DFT results

| Crystal | Space group | System | Method | Remark | Result |
|---|---|---|---|---|---|
| GeH₃K | Pnma | species: H2, start: crystal | r²SCANh | - | energy cost of H₂ loss 0.22 eV per molecule; first-stage gravimetric H₂ release capacity 1.76 % |
| lithium iron aluminum hydride LiFeAlH₆ | P31c | - | r2SCAN | - | energy cost of H₂ loss 0.24 eV per molecule; first-stage gravimetric H₂ release capacity 4.73 % |
| ScIrH3 | Cmcm | - | r2SCAN | - | energy cost of H₂ loss 0.68 eV per molecule; first-stage gravimetric H₂ release capacity 1.26 % |
| tetragonal BH₄Na | P4₂/nmc | - | r2SCAN | - | energy cost of H₂ loss 0.96 eV per molecule; first-stage gravimetric H₂ release capacity 5.77 % |
| magnesium beryllium hydride MgBeH₄ | Cmcm | - | r2SCAN | the crystal is unstable | energy cost of H₂ loss 0.20 eV per molecule |
| lithium aluminum hydride LiAlH₄ | P2₁2₁2 | - | r2SCAN | the crystal is unstable | energy cost of H₂ loss 0.09 eV per molecule |
| NaGaH4 | I41/amd | - | r²SCANh | the crystal is unstable | energy cost of H₂ loss 0.09 eV per molecule |
| strontium magnesium hydride SrMg₂H₆ | P4/mmm | - | r2SCAN | - | energy cost of H₂ loss 0.78 eV per molecule; first-stage gravimetric H₂ release capacity 1.42 % |
| calcium platinum hydride CaPtH₆ | F-43m | - | r2SCAN | - | energy cost of H₂ loss 0.31 eV per molecule; first-stage gravimetric H₂ release capacity 0.84 % |
| lithium magnesium hydride LiMgH₃ | R3c | - | r2SCAN | the crystal is unstable | energy cost of H₂ loss 0.75 eV per molecule |
| K2LiRhH6 | Fm-3m | - | r2SCAN | the crystal is unstable | energy cost of H₂ loss 1.21 eV per molecule |
| lithium calcium rhodium hydride LiCa₂RhH₅ | P4/mmm | - | r2SCAN | - | energy cost of H₂ loss 1.73 eV per molecule; first-stage gravimetric H₂ release capacity 0.86 % |
| lithium rhodium hydride Li₄RhH₄ | I4/m | - | r2SCAN | - | energy cost of H₂ loss 1.73 eV per molecule; first-stage gravimetric H₂ release capacity 1.12 % |
| beta-H₃KSi | - | - | r2SCAN | the crystal is unstable | energy cost of H₂ loss 0.34 eV per molecule |
| strontium ruthenium hydride Sr₂RuH₆ | Fm-3m | - | r2SCAN | - | energy cost of H₂ loss 2.10 eV per molecule; first-stage gravimetric H₂ release capacity 2.14 % |
| KLaRuH6 | F-43m | - | r2SCAN | - | energy cost of H₂ loss 1.35 eV per molecule; first-stage gravimetric H₂ release capacity 1.41 % |
| lithium rhodium beryllium hydride Li₄RhBeH₄ | P4mm | - | r2SCAN | the crystal is unstable | energy cost of H₂ loss 0.92 eV per molecule |
| magnesium beryllium hydride Mg₃Be₇H₂₀ | P2₁ | - | r²SCANh | the crystal is unstable | energy cost of H₂ loss 0.26 eV per molecule |
| MgAlH5 | P21/c | - | r2SCAN | the crystal is unstable | energy cost of H₂ loss 0.10 eV per molecule |
| calcium ruthenium hydride Ca₂RuH₆ | Fm-3m | - | r2SCAN | - | energy cost of H₂ loss 2.14 eV per molecule; first-stage gravimetric H₂ release capacity 3.23 % |
| ordered Sr₁.₅Ca₀.₅RuH₆ | P-4m2 | - | r2SCAN | - | energy cost of H₂ loss 2.07 eV per molecule; first-stage gravimetric H₂ release capacity 1.75 % |
| vanadium chromium hydride VCrH₄ | P4/mmm | - | r2SCAN | - | energy cost of H₂ loss 0.12 eV per molecule; first-stage gravimetric H₂ release capacity 1.88 % |